formula	space group	case	lab value	method	remark	result
AlW4Nb5(101) surface	P4/mmm	12.7 Å thick layer	-	HSE06	-	calculated band gap 0.0 eV
Bi2Na	Fd-3m	potassium replacing sodium (KNa), K doping level: 6.25%	-	r2SCAN	doubtful	density of states within about 0.4 eV of the Fermi level 0.279 states/eV per atom
NaHF2	R-3m	-	-	HSE06@PBE	-	calculated widest gap near the Fermi level 9.322 eV; calculated gap between filled and empty levels 9.322 eV
Sn2NiLa6(111) surface	Fm-3m	11.7 Å thick layer	-	PBEsol	-	work function 2.9 eV
Tl2CdGeSe4	I-42m	(001) surface, 6.7 Å film	bulk Tl2CdGeSe4 (tetragonal, I-42m): band gap = 1.71 eV	sX-LDA	-	calculated smallest direct gap 0.251 eV
Mo3S2Se4	Cm	nanosheet, 1L	-	r2SCAN	doubtful	ionization potential 5.5 eV
SnCaSr	-	film, in (110) orientation,, around 11 Å in thickness	-	HSE06	-	ionization potential 3.4 eV
IrTiGe(11-20) surface	P-6m2	10.6 Å thick layer	-	r2SCAN	-	surface energy 2.1 J/m2
Mn2IrN	P-6m2	(11-20) surface, 11.9 Å film	-	HSE06	doubtful: it includes the strain energy of another functional's geometry	surface energy -3.9 J/m2
Ta3W2Mo	P4/mmm	-	-	EAM (force field)	-	elastic constant C44 112.2 GPa; Poisson's ratio (Hill average) 0.317; longitudinal speed of sound in a polycrystal 4.676 km/s; transverse speed of sound in a polycrystal 2.421 km/s; elastic Debye temperature 315.3 K
Al3FeTi3Si2	P31m	neutral antisite iron on the titanium sublattice (FeTi), 27 atoms per supercell	-	AM05	doubtful	net spin moment of the cell 1.632 μB
ZrHf2N	Cmmm	-	-	PBEsol	-	density of states within about 0.4 eV of the Fermi level 0.527 states/eV per atom
ordered Ge2.5Si2.5C	P3m1	-	-	ωB97X	doubtful	calculated widest gap near the Fermi level 1.682 eV; calculated gap between filled and empty levels 1.682 eV
In3La12Mg	P4/mmm	hafnium replacing lanthanum (HfLa) (site 2 of 5), Hf doping level: 8.33%	-	r2SCAN	-	density of states within about 0.4 eV of the Fermi level 1.223 states/eV per atom
HfRaO3	Pm-3m	neutral antisite radium on the hafnium sublattice (RaHf), 35-atom cell, chemical potentials of the pure elements	-	PBEsol	-	formation energy 11.3 eV
AlIn3Sc3N7	R3m	neutral antisite scandium on the indium sublattice (ScIn) (site 2 of 3), 42-atom cell, chemical potentials of the pure elements	-	HSE06	doubtful: it includes the strain energy of another functional's geometry	formation energy -4.8 eV